Within HSE06 with spin-orbit coupling where it matters, averaged at 300 K, over all directions, SnO (Cmce) is found to have an average hole effective mass (HSE06) of 0.80 m₀.